DFT results

DFT (PBEsol) predicts that the (010) Au2Ag7Ga2 surface (space group C2/m, no. 12) (slab thickness = 8.0 Å) has a work function Φ of 4.50 eV.

r2SCAN meta-GGA predicts that Mg2Co3O8 (space group C2/m, no. 12) has a magnetic moment of 0.23 μB per atom.

optB86b-vdW+U predicts that Gd substituting for Ba in cubic BaSnO3 (space group Pm-3m) (25% Gd) (remark: doubtful) has a net spin magnetic moment per cell of 6.959 μ_B and a maximum local spin moment of 6.852 μ_B.

r2SCAN meta-GGA predicts that Ni replacing Zn (site 2 of 3) in Ba2Zn4AlSn3 (space group C222, no. 21) (on 1 of 12 sublattice sites) has a density of states N(E) averaged over approximately EF ± 0.4 eV of 0.344 states/eV per atom.

MACE-MPA-0 (machine-learned potential) predicts that Zn replacing Ga (4-fold site) in Sr2Au4Ga3Ge (space group C222, no. 21) (on 1 of 9 sublattice sites) has a substitution energy of 0.14 eV.

MGGAC gives Ru substituting for Ge in alpha-PbO2-type GeO2 (space group Pbcn) (1 in 8) (remark: doubtful) a calculated largest Eg near the Fermi energy of 0.850 eV. In the lab, undoped GeO2 (rutile, P42/mnm) shows an optical gap of 5.35 eV (direct-allowed transition).

BEEF-vdW predicts that Pd2Au3CuSn6 (space group P-3m1, no. 164) (remark: doubtful: it includes the strain energy of another functional's geometry) has an E_f of -0.20 eV/atom.

HSE06 hybrid DFT predicts that Ga replacing Al in Y2ScAlN4 (space group I-4, no. 82) (on 1 of 4 sublattice sites) has a calculated largest Eg near the Fermi energy of 3.307 eV and a calculated energy gap between occupied and unoccupied states of 3.307 eV.

vdW-DF2 predicts that Zn replacing Ga (next to 3 As and 1 Sb) in In2GaAs2Sb (space group P1, no. 1) (on 1 of 6 sublattice sites) has a substitution energy of 0.21 eV.

BEEF-vdW predicts that a neutral Hf-site vacancy (4-fold site) in Hf3ZrS5Te3 (space group Pm, no. 6) (24-atom supercell) has a net spin magnetic moment per cell of 0.001 μ_B and a maximum local spin moment of 0.000 μ_B.

MACE-MPA-0+D3(BJ) (machine-learned potential) gives LuSbI6 (space group C2, no. 5) a volume of 40.6 Å³ per atom.

r²SCAN+D3(BJ) predicts that Ta2W2SSe7 (space group P3m1) has a lattice constant a of 3.354 Å and a lattice parameter c of 25.80 Å.

N12 predicts that the (110) Y8IrZn2 surface (space group C2/m, no. 12) (slab thickness = 9.6 Å) has a density of states N(E) averaged over approximately EF ± 0.2 eV of 1.260 states/eV per atom.

r2SCAN meta-GGA gives the (10-10) MgLaZn surface (space group P-62m, no. 189) (slab thickness = 19.1 Å) an average nearest-neighbor distance of 2.947 Å, an extent of the slab's atomic coordinates along the surface normal of 18.02 Å and a shortest nearest-neighbor distance of 2.792 Å.

DFT (PBEsol) predicts that AuAgCu2 (space group Pmmm, no. 47) (remark: without LO-TO splitting) has a highest Γ-point phonon frequency of 208 1/cm.

r2SCAN meta-GGA predicts that the (100) surface of BeCdSn2As4 (space group I-4) (5.8 Å film) has an ionization energy of 4.89 eV.

MGGAC predicts that the (001) In2Al surface (space group C2/c, no. 15) (slab thickness = 11.1 Å) (remark: doubtful) has a density of states N(E) averaged over approximately EF ± 0.2 eV of 0.460 states/eV per atom.

mBEEF predicts that a neutral Ge-on-Ga antisite in Ca5GaGe2 (space group I4/mcm, no. 140) (32-atom supercell) (remark: doubtful: the average over energy may be far from the value at the Fermi level itself, and can even change the other way) has a density of states N(E) averaged over approximately EF ± 0.4 eV of 0.523 states/eV per atom.

HSE06 hybrid DFT predicts that a neutral Cu vacancy in Au6Cu2Ga (space group C2/m) (36-atom cell, from the pure elements) (remark: doubtful: it includes the strain energy of another functional's geometry) has a formation energy E_f of 0.49 eV.

DFT (PBEsol) predicts that TaAg2Pt2 (space group Cm) has a density of states N(E) averaged over approximately EF ± 0.4 eV of 0.358 states/eV per atom, a Voigt–Reuss–Hill shear modulus of 80.95 GPa, a Hill Young's modulus EH of 214.9 GPa, a maximum phonon frequency at Γ (simulation cell) of 202.3 1/cm, an alloy formation enthalpy from the I4/m parent compounds TaAg4 and TaPt4 of -143.8 meV/atom and a polycrystalline Poisson's ratio ν (Hill average) of 0.328.

HSE06 hybrid DFT gives a neutral N-site vacancy (next to 2 Ge and 2 Sn) in Sn2Ge3SiN8 (space group Imm2, no. 44) (28-atom supercell) a calculated largest Eg near the Fermi energy of 0.651 eV and a calculated energy gap between occupied and unoccupied states of 0.000 eV.

AM05 gives Cu2ZnGeTe4 (space group I-42m, no. 121) (remark: doubtful: it includes the strain energy of another functional's geometry) an E_f of -0.03 eV/atom.

HSE06 hybrid DFT gives the (101) ordered LaGa0.8Al0.2 surface (space group P4/mmm, no. 123) (slab thickness = 7.3 Å) a density of states N(E) averaged over approximately EF ± 0.2 eV of 0.625 states/eV per atom.

TASK gives a (010)-oriented slab of WPt3Ni (slab thickness of about 14 Å, surface indexed in the ordered cell) a work function Φ of 4.93 eV.